{"formula": "Pt₅Mo", "sg": "Cmmm", "xc": "AM05", "density of electronic states g(E) within roughly 0.2 eV on either side of the Fermi level [states/eV per atom]": 1.124}
{"formula": "In₄TaHf", "sg": "P4/mmm", "case": "+1% isotropic strain within the (001) plane", "xc": "r2SCAN", "density of electronic states g(E) within roughly 0.2 eV on either side of the Fermi level [states/eV per atom]": 0.463, "energy relative to the unstrained structure [meV/atom]": 2.334, "mean in-plane normal stress in the tension-positive convention [GPa]": 1.678}
{"formula": "In₂NaKSi₂", "sg": "P4mm", "xc": "GAM", "density of electronic states g(E) within roughly 0.2 eV on either side of the Fermi level [states/eV per atom]": 0.162}
{"formula": "V₃N", "sg": "P6₃22", "xc": "PBEsol", "density of electronic states g(E) within roughly 0.2 eV on either side of the Fermi level [states/eV per atom]": 1.130}
{"formula": "SnNiRhHf", "sg": "F4̄3m", "xc": "HSE06", "density of electronic states g(E) within roughly 0.2 eV on either side of the Fermi level [states/eV per atom]": 0.483, "average electron speed at the Fermi level [10⁵ m/s]": 4.756, "Voigt–Reuss–Hill shear modulus [GPa]": 39.70, "E_VRH [GPa]": 111.0, "elastic modulus C11 [GPa]": 209.2, "elastic modulus C12 [GPa]": 167.8}
{"formula": "PtTa", "sg": "P4/nmm", "case": "biaxially strained by +3% in the (100) plane, cell otherwise fixed", "xc": "PBEsol", "density of electronic states g(E) within roughly 0.2 eV on either side of the Fermi level [states/eV per atom]": 0.479, "average electron speed at the Fermi level [10⁵ m/s]": 5.504, "energy relative to the unstrained structure [meV/atom]": 45.80, "mean in-plane normal stress in the tension-positive convention [GPa]": 13.80}
{"formula": "AuMgAs", "sg": "P6₃mc", "xc": "AM05", "density of electronic states g(E) within roughly 0.2 eV on either side of the Fermi level [states/eV per atom]": 0.199}
{"formula": "SrAu5", "sg": "F-43m", "xc": "HSE06", "remark": "doubtful", "density of electronic states g(E) within roughly 0.2 eV on either side of the Fermi level [states/eV per atom]": 0.297}
{"formula": "Hf3Si2", "sg": "P4/mbm", "case": "+0.5% biaxial strain in the (001) plane", "xc": "revTPSS", "density of electronic states g(E) within roughly 0.2 eV on either side of the Fermi level [states/eV per atom]": 0.714}
{"formula": "CaNiRuGe2", "sg": "I-4m2", "xc": "LDA", "density of electronic states g(E) within roughly 0.2 eV on either side of the Fermi level [states/eV per atom]": 0.376}
{"formula": "SnInAg₂Sb₂", "sg": "R3m", "case": "uniaxial strain ε = -0.75% along [0001]", "xc": "SCAN", "density of electronic states g(E) within roughly 0.2 eV on either side of the Fermi level [states/eV per atom]": 0.377}
{"formula": "Al₄PdNiRu₄", "sg": "Amm2", "case": "uniaxial strain ε = -1.5% along [001]", "xc": "MS-PBEl", "density of electronic states g(E) within roughly 0.2 eV on either side of the Fermi level [states/eV per atom]": 0.994}
{"formula": "NbTiSi₄", "sg": "F222", "xc": "r2SCAN", "density of electronic states g(E) within roughly 0.2 eV on either side of the Fermi level [states/eV per atom]": 0.246, "ħω_p (directional average) [eV]": 4.248, "direction-averaged ρλ [10⁻¹⁶ Ω m²]": 20.85}
{"formula": "Pd₂ZrLuSb₂", "sg": "P3̄m1", "xc": "r2SCAN", "density of electronic states g(E) within roughly 0.2 eV on either side of the Fermi level [states/eV per atom]": 0.584}
{"formula": "GaAgZr", "sg": "P6̄m2", "xc": "LDA+SOC", "density of electronic states g(E) within roughly 0.2 eV on either side of the Fermi level [states/eV per atom]": 0.702, "average electron speed at the Fermi level [10⁵ m/s]": 3.700}
{"formula": "ordered Zr₀.₅Ti₀.₅Al₃", "sg": "P6̄m2", "xc": "MS1", "density of electronic states g(E) within roughly 0.2 eV on either side of the Fermi level [states/eV per atom]": 0.521}